Computed values

crystal & symmetry & system & method & calculated band gap [eV] \\
\hline
HfTa2V3C6 & #123 & - & r²SCAN & 0.00 \\
Ti4GeSi7 & #99 & using the W4GeSi7 cell parameters & r²SCAN & 0.00 \\
TaP2 & #71 & - & HSE & 0.00 \\
GdLuCo2Si2 & #74 & - & PBEsol+SOC & 0.00 \\